With rev-vdW-DF2, we obtain for HI on PF₃/Rh(111) at a precoverage of 3.0 PF₃/nm² (supercell area of 1.01 nm²) a minimum adsorbate–surface I–Rh distance of 2.65 angstrom and an I–H bond distance in the adsorbate of 1.69 angstrom.